## Ge3SSe3Te2 (P3m1), -3.6% biaxial strain in the (0001) plane
HSE06+D3(BJ) results
computed VBM–CBM gap: 0.00 eV

## Fe3CrTa4 (I4/mmm)
GAM results
computed VBM–CBM gap: 0.00 eV

## Ca10N4SeS3 (P1)
HSE12s+SOC results
computed VBM–CBM gap: 2.35 eV

## PbCdNaSb (F-43m)
DFT-PBEsol results
computed VBM–CBM gap: 0.00 eV